Calculated properties

When Ni solute atom in the Σ7 (321)/[-111] symmetric tilt GB in face-centred cubic Rh (substituting on the most compressed Rh site, one solute atom per 0.81 nm²) is calculated with r2SCAN (remark: this method missed its lab check), the ΔE_seg (bulk Rh substitutional reference, negative = exothermic segregation) is -0.06 eV.